Simulation summary

PBEsol predicts that a (100)-oriented ordered Sn<sub>0.5</sub>Ge<sub>0.5</sub>O<sub>2</sub> surface (Cmmm, no. 65) (6.5-Å-thick slab) has an ionisation energy of 8.2 eV.
LDA predicts that a (11-20)-oriented AlGaNAs surface (P3m1, no. 156) (5.3-Å-thick slab) has an ionisation energy of 5.1 eV.
PBEsol gives a (11-20)-oriented AlGaInAs<sub>3</sub> surface (P3m1, no. 156) (10.3-Å-thick slab) an ionisation energy of 5.1 eV.
PBE+D3 gives an isolated sheet of ordered In<sub>0.5</sub>Ga<sub>0.5</sub>S (P-3m1, no. 164) (1 monolayer) (remark: doubtful) an ionisation energy of 6.6 eV.
LDA predicts that an isolated sheet of boron nitride (BN) (P-6m2, no. 187) (2-layer) (remark: doubtful) has an ionisation energy of 6.1 eV.
PBE+D3(BJ) predicts that the (11-20) surface of AgGaSeTe (P3m1) (9.6 Å film) has an ionisation energy of 5.2 eV.
PBEsol gives the (110) surface of MgCrO4 (I41/amd) (9.4 Å film) (remark: doubtful) an ionisation energy of 7.6 eV.
LDA gives a (100)-oriented θ-aluminum(III) oxide surface (C2/m, no. 12) (11.6-Å-thick slab) an ionisation energy of 7.4 eV.
r²SCAN predicts that the (11-20) surface of In4AlAs2Sb3 (R3m) (4.5 Å film) has an ionisation energy of 5.2 eV.
r²SCAN predicts that a (100)-oriented ordered CdSe<sub>0.5</sub>S<sub>0.5</sub> surface (Pmn2<sub>1</sub>, no. 31) (6.4-Å-thick slab) has an ionisation energy of 6.0 eV.
PW91 gives a (010)-oriented Ga<sub>2</sub>AlInS<sub>6</sub> surface (Cm, no. 8) (7.4-Å-thick slab) an ionisation energy of 5.2 eV.
PBE predicts that a (11-20)-oriented Sn<sub>2</sub>KAsBr<sub>2</sub> surface (P-6m2, no. 187) (6.3-Å-thick slab) has an ionisation energy of 4.3 eV.
PBE gives an isolated sheet of Hf<sub>3</sub>S<sub>5</sub>Te an ionisation energy of 5.8 eV.
PBE predicts that a (11-20)-oriented ordered Ge<sub>0.75</sub>Si<sub>0.25</sub> surface (P3m1, no. 156) (hydrogen-terminated film, 11.8 Å thick) has an ionisation energy of 4.4 eV.
PBEsol predicts that a (110)-oriented B3 beryllium telluride surface (6.0-Å-thick slab) has an ionisation energy of 5.4 eV.
LDA predicts that a (11-20)-oriented InScO<sub>3</sub> surface (R-3, no. 148) (10.7-Å-thick slab) has an ionisation energy of 6.9 eV.